First-principles data

trigonal SrCaCd₂Sn₂ intermetallic in #156 / DFT-r2SCAN (remark: without LO-TO splitting) / maximum zone-center phonon frequency (no LO-TO splitting): 178 cm^-1